{"compound": "OH-terminated amorphous SiO2 (4.1 OH nm⁻²)", "system": "band of the bend of OH bonded to Si (mixed with the Si-O stretch of OH bonded to Si; motion of the slab's own bonds; the 3rd highest in wavenumber of 3 such; 3 modes per cell), cell area 1.5 nm²", "method": "PBEsol", "remark": "not checked against measurements; one small patch, and a learned potential made the glass; less sure, as it couples to atoms that were held; rough, from few k-points", "infrared intensity (per cell, summed over both in-plane directions) [km/mol]": 750}
{"compound": "clean (100) face of germanium with p(2×2)-ordered buckled dimers", "system": "band of the Hf-N stretch of N bonded to two C and Hf (one mode per cell) at the reacting site after the step Hf(NEtMe)4 → Hf(NEtMe)3* + NEtMe*, cell area 1.3 nm²", "method": "PBEsol", "remark": "not checked against measurements; another conformer than in r2SCAN+rVV10; the product may have lower forms", "infrared intensity (per cell, field normal to the surface) [km/mol]": 4.4}
{"compound": "ruthenium(0001) carrying a quarter monolayer of oxygen in hcp hollows, (2×2)", "system": "band of the W-F stretch of F bonded to W (one mode per cell) at the reacting site after the step WF6 → WF5* + F*, cell area 1.0 nm²", "method": "r2SCAN+rVV10", "remark": "not checked against measurements; the product may have lower forms", "infrared intensity (per cell, field normal to the surface) [km/mol]": 25}
{"compound": "aminated monoclinic HfO2(001) with 3.8 bridging NH2 and 3.8 bridging OH per nm²", "system": "band of the Hf-N stretch of NH2 bonded to two Hf (one mode per cell) at the reacting site after the step N-H* + MoO2Cl2 → N-MoO2Cl* + HCl, cell area 1.1 nm²", "method": "PBEsol", "remark": "not checked against measurements; the product may have lower forms; less sure, as it couples to atoms that were held", "infrared intensity (per cell, field normal to the surface) [km/mol]": 0.6}
{"compound": "(10-10) face of beta-Si3N4 carrying 4.5 NH2 sites and 4.5 NH sites per nm²", "system": "band of the antisymmetric N-H stretch of weakly hydrogen-bonded NH2 bonded to Si (one mode per cell) at the reacting site after the step N-H* + HfCl4 → N-HfCl3* + HCl, cell area 1.3 nm²", "method": "r2SCAN+rVV10", "remark": "not checked against measurements; the product may have lower forms", "infrared intensity (per cell, field normal to the surface) [km/mol]": 0.4}
{"compound": "amorphous InGaZnO4 with 6.9 OH per nm²", "system": "band of the Ga-O stretch of OH bonded to Ga (the higher in wavenumber of 2 such; one mode per cell) at the reacting site before the step O-H* + HfCl4 → O-HfCl3* + HCl, 1.2 nm² cell", "method": "r2SCAN+rVV10", "remark": "not checked against measurements; one small patch, and a learned potential made the glass", "infrared intensity (per cell, field normal to the surface) [km/mol]": 22}
{"compound": "Si(110) with adsorbed H covering the rest of the surface", "system": "band of the Ge-H stretch of GeH bonded to Ge and two Si (one mode per cell) at the reacting site before the step CH3* + H* → CH4(g) (at two bonded surface atoms (Ge-CH3 and Ge-H)), cell area 1.3 nm²", "method": "PBEsol", "remark": "not checked against measurements", "infrared intensity (per cell, field normal to the surface) [km/mol]": 13}
{"compound": "α-Al2O3(0001) (hydroxylated, bridging OH: 15.3 nm⁻²)", "system": "band of the O-H stretch of hydrogen-bonded OH bonded to two Al (one mode per cell) at the reacting site after the step O-H* + SiH3(NSi2H6) → O-SiH3* + disilazane, cell area 1.4 nm²", "method": "PBEsol", "remark": "not checked against measurements; the product may have lower forms; rough, from few k-points", "infrared intensity (per cell, summed over both in-plane directions) [km/mol]": 140}